Task: estimate the r2SCAN on r2SCAN+rVV10 geometries result for a free-standing (111) slab of nonpolar orthorhombic (Pbcn) HfO2 with 5 cation layers (indexed on a 4.9 × 5.7 × 5.2 Å cell, bare) (remark: not checked against measurements; it may have no barrier to the lower form; only metastable).
Answer: surface formation energy (mean of both faces) 1.49 J/m², ΔE_tot w.r.t. the bulk P21/c phase 539.5 meV per cation and size of the vacuum-level shift from one face to the other 0.00 eV

Q: What does LDA on r2SCAN+rVV10 geometries give for a freestanding GaN thin film with (0001) orientation and 6 cation layers derived from the wurtzite structure (P63mc) (2×2 cell, with 1 × (N³⁻ added on the positive face and N³⁻ taken off on the negative face) per 35 Å² cell) (remark: not checked against measurements; unsure, as the film's gap is nearly or fully closed in r2SCAN+rVV10)?
A: The surface formation energy (mean of both faces) is 2.84 J/m², the ΔE vs. bulk WZ (P63mc) is 518.7 meV per cation, the per-pair energy of adding charges to the surfaces of the bare film (negative means energetically favourable) is -1.685 eV and the vacuum level (VL) offset of the +P face with respect to the −P face is -1.05 eV.